Simulation summary

r2SCAN gives Cs2Rb8Cr11Te16 in Cm a phonon mean-free-path at a normalised accumulated thermal conductivity of 0.5 at room temperature (Peierls–Boltzmann equation, r²SCAN) of 3.5 nm and a four-phonon contribution to the total scattering rate of heat-carrying phonons at room temperature (BTE, r2SCAN) of 19.6 %.